Relaxed structures from a DFT study of S on Zn's site at the S core of the 30° Shockley partial in ZnS (F-43m)

They can include metastable forms and reference structures, such as a clean host or a free molecule. Learned potentials proposed many of the starting structures, and made any amorphous part.

The defect in the dipole's cell (S289Zn287, charge +3, net moment 1 μB), relaxed in r2SCAN:
576
Lattice="20.4859 -18.6917 0.9476 19.2474 18.6917 -1.1336 0 0 15.2456" pbc="T T T"
Zn 12.667 9.68 -0.481
Zn 25.887 9.748 -0.505
S 12.694 12.032 -0.468
S 25.884 12.067 -0.454
S 21.538 5.83 -0.368
Zn 17.095 6.576 -0.379
Zn 23.721 6.631 -0.418
S 17.089 8.909 -0.405
S 23.7 8.952 -0.429
Zn 19.291 9.701 -0.391
S 19.309 12.035 -0.366
Zn 14.912 12.795 -0.388
Zn 21.505 12.833 -0.386
Zn 21.611 3.509 -0.29
S 21.548 15.167 -0.317
Zn 17.182 15.93 -0.288
S 17.553 -0.439 -0.052
S 24.027 -0.4 -0.078
Zn 19.713 0.395 -0.083
Zn 26.16 0.442 -0.107
S 22.019 -3.507 0.098
Zn 17.647 -2.776 0.125
Zn 24.215 -2.738 0.112
S 28.755 -3.436 0.214
Zn 15.491 -5.973 0.313
Zn 28.74 -5.819 0.295
S 15.488 -3.641 0.258
S 13.283 -6.693 0.443
S 11.071 -9.72 0.506
Zn 30.997 -2.775 0.543
Zn 8.834 -5.88 0.598
S 35.447 -3.551 0.635
S 8.824 -3.555 0.7
Zn 11.016 -2.853 0.666
Zn 4.491 -2.715 0.773
S 31.186 -0.399 0.822
S 37.784 -0.42 0.775
Zn 35.613 0.377 0.819
S 4.588 -0.379 0.873
Zn 2.409 0.41 0.924
Zn 8.84 0.409 0.952
S 35.745 2.707 1.003
S 9.258 2.701 1.133
Zn 4.801 3.536 1.074
Zn 31.467 3.599 1.13
S 31.439 5.896 1.208
Zn 7.096 6.628 1.201
Zn 29.26 0.629 1.324
Zn 11.527 3.371 1.309
S 29.25 2.875 1.358
S 11.543 5.742 1.35
Zn 27.009 6.675 1.371
S 13.768 8.892 1.434
S 26.997 8.983 1.391
S 10.91 -0.575 1.524
S 16.087 2.684 1.543
S 18.222 5.807 1.533
S 24.838 5.854 1.486
Zn 13.751 6.545 1.454
Zn 20.42 6.599 1.537
S 20.398 8.927 1.515
Zn 15.978 9.677 1.497
Zn 22.591 9.722 1.482
S 16.006 12.019 1.519
S 22.594 12.049 1.515
Zn 18.213 12.809 1.544
Zn 24.782 12.84 1.46
S 22.724 2.715 1.627
Zn 18.299 3.485 1.602
Zn 24.88 3.54 1.557
S 18.265 15.148 1.614
Zn 20.469 15.955 1.601
S 14.283 -0.565 1.792
S 20.758 -0.409 1.849
S 27.325 -0.379 1.827
Zn 16.467 0.414 1.785
Zn 22.923 0.397 1.82
S 23.075 -15.949 2.03
S 18.724 -3.53 2.049
S 25.363 -3.482 2.036
Zn 20.913 -2.742 2.001
Zn 18.705 -15.185 2.075
S 25.365 -12.822 2.1
Zn 20.966 -12.062 2.109
S 20.989 -9.725 2.138
Zn 23.192 -8.944 2.123
S 23.191 -6.601 2.096
Zn 18.775 -5.868 2.127
Zn 25.395 -5.834 2.119
Zn 14.352 -2.974 2.139
Zn 27.573 -2.745 2.083
S 18.762 -12.854 2.152
Zn 14.407 -12.055 2.249
S 27.617 -9.717 2.166
Zn 16.597 -8.991 2.216
Zn 29.834 -8.969 2.249
S 16.584 -6.663 2.23
S 29.852 -6.605 2.216
S 14.387 -9.738 2.314
Zn 9.954 -8.974 2.427
Zn 12.17 -6.032 2.372
Zn 32.078 -5.882 2.381
S 12.198 -3.717 2.428
S 9.942 -6.657 2.488
S 32.117 -3.522 2.451
Zn 34.359 -2.775 2.544
Zn 7.724 -2.748 2.606
S 5.546 -3.525 2.673
S 34.492 -0.427 2.714
Zn 38.886 0.383 2.691
S 1.336 -0.397 2.837
S 7.695 -0.41 2.778
Zn 32.361 0.426 2.751
Zn 5.564 0.452 2.819
Zn 34.696 3.516 2.921
S 32.481 2.737 3.02
S 5.9 2.762 2.987
Zn 8.143 3.509 3.028
S 8.201 5.84 3.114
Zn 30.342 6.671 3.13
Zn 10.431 6.565 3.235
S 10.452 8.921 3.218
S 12.75 2.646 3.279
Zn 28.114 3.64 3.277
S 28.133 5.929 3.267
Zn 12.666 9.683 3.331
Zn 25.888 9.747 3.309
S 12.693 12.034 3.344
Zn 14.965 3.465 3.441
S 14.894 5.789 3.375
S 21.539 5.826 3.445
Zn 17.102 6.578 3.434
Zn 23.721 6.63 3.395
S 17.091 8.911 3.407
S 23.702 8.951 3.383
Zn 19.293 9.702 3.422
S 19.31 12.036 3.447
S 25.884 12.067 3.353
Zn 14.912 12.797 3.425
Zn 21.506 12.833 3.43
S 19.419 2.703 3.528
S 26 2.749 3.469
Zn 21.605 3.502 3.523
S 21.548 15.166 3.5
Zn 17.182 15.931 3.527
S 10.966 -0.625 3.622
S 17.427 -0.418 3.741
S 24.032 -0.4 3.741
Zn 13.076 0.41 3.695
Zn 19.62 0.385 3.722
Zn 26.163 0.445 3.709
Zn 21.983 -15.168 3.94
S 22.023 -3.507 3.919
Zn 17.616 -2.75 3.94
Zn 24.217 -2.738 3.928
S 19.779 -15.974 3.974
S 22.058 -12.834 4.011
Zn 24.264 -12.048 4.007
S 24.302 -9.706 4.03
S 19.878 -6.623 4.035
S 26.527 -6.579 4.034
Zn 22.076 -5.847 4.001
S 28.756 -3.435 4.025
S 15.475 -12.853 4.144
Zn 17.683 -12.077 4.07
S 17.692 -9.748 4.117
Zn 19.891 -8.96 4.05
Zn 26.51 -8.933 4.062
Zn 15.466 -5.899 4.133
Zn 28.74 -5.817 4.103
S 15.435 -3.556 4.079
Zn 13.288 -8.98 4.241
S 11.074 -9.709 4.323
S 13.27 -6.656 4.304
Zn 11.036 -2.942 4.276
Zn 8.833 -5.884 4.406
S 35.447 -3.55 4.448
Zn 30.998 -2.774 4.354
S 8.829 -3.554 4.476
Zn 4.492 -2.719 4.599
S 31.186 -0.398 4.634
S 37.785 -0.419 4.591
Zn 8.883 0.431 4.574
Zn 35.614 0.377 4.632
S 4.579 -0.383 4.737
Zn 2.403 0.411 4.766
S 35.746 2.707 4.817
S 9.309 2.69 4.923
Zn 4.797 3.537 4.896
Zn 31.468 3.604 4.943
S 31.441 5.902 5.021
Zn 7.089 6.638 5.009
Zn 29.261 0.633 5.138
S 29.251 2.879 5.171
Zn 11.572 3.409 5.158
S 11.55 5.761 5.154
Zn 27.014 6.69 5.183
S 13.772 8.901 5.244
S 27.009 9.001 5.204
S 18.229 5.814 5.346
S 24.844 5.861 5.298
Zn 13.762 6.556 5.272
Zn 20.425 6.606 5.35
S 20.407 8.934 5.326
Zn 15.982 9.682 5.31
Zn 22.6 9.733 5.295
S 16.009 12.024 5.331
S 22.613 12.062 5.326
Zn 24.804 12.86 5.274
S 16.101 2.698 5.373
S 22.723 2.718 5.44
Zn 18.303 3.488 5.425
Zn 24.879 3.545 5.369
Zn 18.216 12.811 5.357
S 18.268 15.149 5.427
Zn 20.473 15.953 5.419
S 14.125 -0.434 5.594
S 20.724 -0.405 5.638
S 27.327 -0.378 5.641
Zn 16.319 0.389 5.634
Zn 22.896 0.397 5.622
S 23.073 -15.948 5.842
Zn 20.894 -2.736 5.81
Zn 18.706 -15.186 5.89
S 25.363 -12.82 5.913
Zn 20.968 -12.061 5.924
Zn 23.196 -8.945 5.937
S 23.195 -6.602 5.911
Zn 18.767 -5.852 5.936
Zn 25.398 -5.835 5.932
S 18.704 -3.515 5.855
S 25.365 -3.482 5.851
Zn 27.575 -2.745 5.896
S 18.765 -12.855 5.968
S 20.993 -9.725 5.953
S 27.616 -9.709 5.973
Zn 16.595 -8.965 6.026
S 16.574 -6.636 6.032
S 29.852 -6.597 6.024
Zn 14.279 -2.766 5.951
Zn 14.408 -12.047 6.063
S 14.392 -9.73 6.132
Zn 29.831 -8.958 6.054
Zn 9.966 -8.934 6.24
Zn 32.08 -5.879 6.192
Zn 12.141 -5.832 6.2
S 12.089 -3.48 6.24
S 9.951 -6.611 6.301
S 32.119 -3.519 6.262
Zn 34.36 -2.773 6.356
Zn 7.797 -2.725 6.423
S 5.601 -3.501 6.48
S 7.954 -0.387 6.527
S 34.492 -0.426 6.527
Zn 38.885 0.384 6.51
Zn 5.747 0.413 6.607
Zn 32.362 0.429 6.563
S 1.332 -0.401 6.665
Zn 34.697 3.521 6.733
S 5.927 2.745 6.782
S 32.482 2.74 6.831
Zn 8.151 3.513 6.818
S 8.205 5.851 6.907
Zn 30.343 6.685 6.94
Zn 10.425 6.598 7.03
S 10.451 8.947 7.023
S 12.738 2.682 7.103
Zn 28.113 3.646 7.087
S 28.136 5.935 7.078
Zn 12.671 9.689 7.144
Zn 25.897 9.767 7.12
Zn 14.946 3.477 7.248
S 14.899 5.806 7.191
Zn 17.107 6.585 7.245
Zn 23.726 6.639 7.207
S 17.098 8.919 7.218
S 23.711 8.961 7.195
Zn 19.3 9.709 7.233
S 12.696 12.04 7.156
S 25.904 12.087 7.168
Zn 14.915 12.8 7.237
Zn 21.519 12.841 7.24
S 19.425 2.71 7.345
S 25.999 2.752 7.28
Zn 21.607 3.508 7.337
S 21.543 5.832 7.258
S 19.32 12.043 7.258
S 21.574 15.174 7.309
Zn 17.185 15.932 7.34
S 17.422 -0.405 7.545
S 24.02 -0.399 7.542
Zn 13.061 0.385 7.493
Zn 19.604 0.387 7.522
Zn 26.152 0.446 7.515
S 22.015 -3.504 7.725
Zn 17.573 -2.734 7.742
Zn 24.21 -2.736 7.737
S 19.783 -15.974 7.787
Zn 21.987 -15.17 7.756
S 22.062 -12.836 7.824
Zn 24.268 -12.047 7.823
S 24.306 -9.706 7.843
S 19.874 -6.617 7.841
S 26.531 -6.58 7.846
Zn 22.073 -5.844 7.81
S 28.757 -3.435 7.837
Zn 17.684 -12.068 7.881
S 17.69 -9.737 7.923
Zn 19.891 -8.954 7.86
Zn 26.515 -8.934 7.876
Zn 15.45 -5.853 7.927
Zn 28.743 -5.818 7.916
S 15.39 -3.523 7.852
S 15.477 -12.847 7.957
Zn 13.279 -8.936 8.035
S 11.075 -9.695 8.133
S 13.252 -6.609 8.083
Zn 8.853 -5.837 8.227
Zn 30.998 -2.772 8.165
Zn 11.037 -2.704 8.239
S 8.864 -3.512 8.312
S 35.45 -3.548 8.26
Zn 4.524 -2.71 8.406
S 31.183 -0.396 8.443
S 37.785 -0.42 8.407
Zn 35.614 0.377 8.445
S 4.656 -0.374 8.514
S 11.109 -0.402 8.454
Zn 8.986 0.458 8.478
Zn 2.462 0.404 8.559
S 35.749 2.707 8.626
S 9.261 2.767 8.736
Zn 4.819 3.526 8.697
Zn 31.468 3.609 8.752
S 31.441 5.907 8.829
Zn 7.102 6.63 8.819
Zn 29.258 0.635 8.943
Zn 11.512 3.495 8.925
S 29.251 2.881 8.979
S 11.537 5.829 8.951
Zn 27.013 6.692 8.994
S 27.008 9.002 9.016
S 24.844 5.862 9.109
Zn 13.762 6.563 9.087
S 13.777 8.908 9.058
S 20.409 8.937 9.138
Zn 15.986 9.686 9.122
Zn 22.602 9.736 9.106
S 16.014 12.027 9.143
S 22.617 12.065 9.138
Zn 24.809 12.867 9.086
S 16.103 2.705 9.176
Zn 18.299 3.496 9.235
Zn 24.879 3.546 9.181
S 18.229 5.82 9.159
Zn 20.425 6.609 9.161
Zn 18.222 12.815 9.167
S 18.278 15.152 9.237
Zn 20.486 15.957 9.223
S 22.724 2.718 9.252
S 20.723 -0.405 9.439
S 27.324 -0.378 9.446
Zn 22.895 0.397 9.428
S 14.208 -0.422 9.466
Zn 16.343 0.402 9.458
S 23.092 -15.952 9.649
Zn 20.881 -2.736 9.614
Zn 18.709 -15.186 9.701
S 25.374 -12.828 9.721
Zn 20.971 -12.062 9.735
Zn 23.198 -8.945 9.748
S 23.196 -6.602 9.718
Zn 18.758 -5.847 9.74
Zn 25.399 -5.836 9.743
S 18.687 -3.511 9.653
S 25.364 -3.483 9.657
Zn 27.574 -2.745 9.706
S 18.768 -12.855 9.774
S 20.996 -9.726 9.76
S 27.62 -9.714 9.785
Zn 16.588 -8.954 9.828
S 16.561 -6.622 9.824
S 29.853 -6.597 9.839
Zn 14.275 -2.725 9.756
Zn 14.405 -12.031 9.868
S 14.382 -9.71 9.928
Zn 29.834 -8.96 9.871
Zn 12.152 -5.858 10.017
Zn 32.08 -5.877 10.004
Zn 9.962 -8.931 10.052
S 9.953 -6.614 10.116
S 12.133 -3.544 10.095
S 32.118 -3.518 10.073
Zn 34.359 -2.772 10.167
Zn 7.801 -2.695 10.242
S 5.607 -3.497 10.298
S 34.488 -0.425 10.336
Zn 38.906 0.383 10.314
S 7.921 -0.366 10.383
Zn 5.744 0.421 10.44
Zn 32.358 0.428 10.372
S 1.36 -0.396 10.458
Zn 12.232 0.325 10.518
Zn 34.696 3.518 10.539
S 32.481 2.739 10.639
S 5.916 2.754 10.604
Zn 8.14 3.52 10.652
S 8.203 5.858 10.734
S 12.626 2.656 10.817
Zn 30.343 6.681 10.75
S 10.452 8.944 10.845
Zn 28.114 3.644 10.897
S 28.136 5.933 10.888
Zn 10.426 6.591 10.86
Zn 25.895 9.765 10.931
Zn 14.864 3.393 11.019
S 14.874 5.75 11
Zn 23.724 6.638 11.017
S 17.088 8.9 11.029
S 23.709 8.96 11.006
Zn 12.67 9.69 10.955
Zn 19.289 9.699 11.043
S 12.696 12.041 10.967
S 25.903 12.085 10.981
Zn 14.915 12.8 11.047
Zn 21.514 12.837 11.049
S 26.001 2.751 11.09
Zn 21.607 3.507 11.149
S 21.542 5.831 11.069
Zn 17.077 6.559 11.053
S 19.316 12.035 11.069
S 21.569 15.171 11.12
Zn 17.185 15.933 11.145
S 19.424 2.706 11.156
S 24.026 -0.4 11.346
Zn 19.635 0.385 11.337
Zn 26.157 0.445 11.322
S 17.452 -0.417 11.373
S 22.016 -3.506 11.524
Zn 24.211 -2.738 11.543
S 19.79 -15.974 11.596
Zn 21.998 -15.174 11.562
S 22.067 -12.838 11.633
Zn 24.275 -12.054 11.631
S 19.874 -6.621 11.639
Zn 22.073 -5.846 11.616
S 28.756 -3.436 11.648
Zn 17.59 -2.75 11.563
Zn 17.683 -12.072 11.684
S 17.691 -9.742 11.718
S 24.307 -9.711 11.653
Zn 19.891 -8.958 11.664
Zn 26.516 -8.938 11.688
S 26.529 -6.583 11.658
Zn 15.453 -5.871 11.733
Zn 28.742 -5.819 11.73
S 15.398 -3.529 11.668
S 15.476 -12.85 11.755
S 11.075 -9.7 11.942
Zn 13.281 -8.947 11.85
S 13.256 -6.622 11.912
Zn 8.852 -5.835 12.033
Zn 30.997 -2.774 11.977
Zn 11.05 -2.682 12.014
S 8.873 -3.516 12.125
S 35.45 -3.548 12.069
Zn 4.519 -2.713 12.214
S 37.785 -0.418 12.205
S 4.646 -0.378 12.335
S 31.184 -0.398 12.256
Zn 9.096 0.376 12.297
Zn 35.614 0.379 12.251
S 11.216 -0.442 12.378
Zn 2.456 0.405 12.375
S 35.748 2.709 12.435
Zn 4.814 3.526 12.516
S 9.249 2.719 12.555
Zn 31.466 3.599 12.562
S 31.44 5.896 12.638
Zn 7.099 6.632 12.64
Zn 11.494 3.399 12.709
Zn 29.257 0.629 12.755
S 29.249 2.875 12.79
S 11.54 5.769 12.772
Zn 27.013 6.686 12.804
S 27.005 8.995 12.826
S 24.843 5.86 12.92
Zn 13.753 6.546 12.887
S 13.771 8.894 12.866
S 20.402 8.931 12.948
Zn 15.979 9.677 12.929
Zn 22.595 9.731 12.915
S 22.609 12.06 12.949
Zn 24.801 12.861 12.894
S 16.074 2.683 12.983
Zn 18.285 3.488 13.036
Zn 24.883 3.545 12.991
S 18.219 5.81 12.967
Zn 20.418 6.602 12.969
S 16.008 12.02 12.952
Zn 18.215 12.809 12.976
S 18.266 15.147 13.045
Zn 20.471 15.953 13.029
S 22.728 2.717 13.062
Zn 22.92 0.397 13.238
S 20.754 -0.408 13.251
S 27.322 -0.38 13.257
Zn 16.518 0.439 13.301
Zn 20.904 -2.74 13.423
S 23.087 -15.952 13.466
Zn 18.709 -15.185 13.507
S 25.371 -12.827 13.538
Zn 20.969 -12.062 13.541
S 23.191 -6.602 13.527
Zn 18.771 -5.868 13.548
S 18.716 -3.531 13.457
S 25.361 -3.483 13.467
Zn 27.572 -2.747 13.516
S 18.764 -12.853 13.583
S 20.99 -9.725 13.569
S 27.618 -9.713 13.603
Zn 16.597 -8.982 13.631
Zn 23.195 -8.946 13.555
S 16.578 -6.654 13.62
Zn 25.396 -5.837 13.553
Zn 14.313 -2.975 13.636
S 14.415 -0.606 13.565
Zn 14.408 -12.058 13.674
S 14.393 -9.743 13.728
Zn 29.834 -8.963 13.69
S 29.853 -6.6 13.653
Zn 12.139 -5.872 13.838
Zn 32.08 -5.879 13.816
Zn 9.962 -8.946 13.861
S 9.946 -6.627 13.927
S 12.104 -3.542 13.943
S 32.118 -3.52 13.885
Zn 34.36 -2.773 13.977
Zn 7.794 -2.718 14.04
S 5.596 -3.501 14.112
S 34.492 -0.426 14.146
Zn 38.884 0.385 14.119
S 7.943 -0.386 14.214
Zn 5.747 0.413 14.249
Zn 32.361 0.426 14.184
S 1.331 -0.4 14.257
S 5.917 2.745 14.423
Zn 34.696 3.516 14.352
S 32.48 2.737 14.452
Zn 8.144 3.505 14.455
S 8.205 5.842 14.55
Zn 30.34 6.663 14.56
S 12.688 2.74 14.661
Zn 28.114 3.635 14.709
S 28.131 5.924 14.699
Zn 10.435 6.562 14.672
S 10.453 8.92 14.656
S 14.89 5.789 14.809
S 25.999 2.747 14.902
Zn 14.904 3.451 14.852
S 19.427 2.705 14.959
S 13.312 -0.074 15.159
S 19.781 -15.972 15.407
Zn 21.987 -15.17 15.372
S 22.06 -12.834 15.444
Zn 24.267 -12.048 15.44
Zn 22.073 -5.848 15.43
Zn 17.682 -12.074 15.498
S 17.687 -9.744 15.539
S 24.302 -9.706 15.464
Zn 19.888 -8.961 15.479
Zn 26.512 -8.935 15.5
S 19.873 -6.624 15.46
S 26.527 -6.581 15.469
S 15.474 -12.853 15.573
Zn 13.289 -9.01 15.648
